First-principles data

With DFT-r2SCAN, we obtain for VSn2O6 (C2/m) an aggregate compressional wave velocity V$_{P}$ of 6.242 km/s, a polycrystalline transverse sound velocity of 3.240 km/s and an elastic-constant Debye temperature T$_{D}$ of 474.4 K.
With DFT-PBEsol, we obtain for monoclinic Mg$_{3}$HfZr$_{2}$N$_{6}$ (C2/m, no. 12) an aggregate compressional wave velocity V$_{P}$ of 7.621 km/s, a polycrystalline transverse sound velocity of 4.593 km/s and an elastic-constant Debye temperature T$_{D}$ of 675.5 K.
With DFT-PBEsol, we obtain for cubic Nb$_{6}$TeSe (Pm$\bar{3}$, no. 200) an aggregate compressional wave velocity V$_{P}$ of 5.681 km/s, a polycrystalline transverse sound velocity of 3.099 km/s and an elastic-constant Debye temperature T$_{D}$ of 398.7 K.
Calculations on half-Heusler ZrNiGe (F-43m) with MACE-MPA-0 (machine-learned potential) yield an aggregate compressional wave velocity V$_{P}$ of 5.886 km/s, a polycrystalline transverse sound velocity of 3.165 km/s and an elastic-constant Debye temperature T$_{D}$ of 408.5 K.